Calculated properties

Task: estimate the HSEsol result for La₂SnI₂ (P3̄m1).
Answer: calculated smallest direct gap 0.656 eV

Q: What does PET-OMat-S (machine-learned potential) give for Ag₄Cd₂SiGeS₄Se₄ (Amm2)?
A: The average volume per atom is 25.0 Å3/atom.

Q: What does DFT (PBEsol) give for a neutral chlorine vacancy defect in Cs₂RhF₄Cl₂ (I4/mmm) (36-atom cell, from the pure elements)?
A: The formation enthalpy is 1.41 eV.

Q: What does r2SCAN+D3(BJ) give for double perovskite Ca₂AlNbO₆?
A: The average volume per atom is 11.0 Å3/atom.

Task: estimate the HSEsol result for the Ca₂CuO₂Cl₂(100) surface (I4/mmm) (5.7 Å film) (remark: doubtful: it includes the strain energy of another functional's geometry).
Answer: surface formation energy 1.01 J m-2

Task: estimate the hybrid DFT (HSE06) result for a neutral nitrogen interstitial in TaNb₁₄Mo (P4/mmm) (32-atom cell, from the pure elements) (remark: doubtful: it includes the strain energy of another functional's geometry).
Answer: formation enthalpy -3.10 eV

Q: What does hybrid DFT (HSE06) give for carbon replacing nitrogen in ScZrN (P3m1) (1 in 9)?
A: The DOS near EF (about ±0.4 eV) is 0.467 states/eV per atom.

Task: estimate the hybrid DFT (HSE06) result for the Ag₂SiSe₃(010) surface (Cmc2₁) (10.8 Å film).
Answer: calculated bandgap energy 2.08 eV